Calculated properties

1. GaAs, Mo at an interstitial site, charge 0: DFT-r2SCAN (remark: such values missed their lab check; one k-point can split like atoms by about 0.3 eV) initial-state As 3d binding-energy shift from the perfect crystal (mean over 6 atoms 2.9 Å from the defect's centre) -0.01 eV, initial-state As 3d binding-energy shift from the perfect crystal (mean over 4 atoms 5.0 Å from the defect's centre) 0.09 eV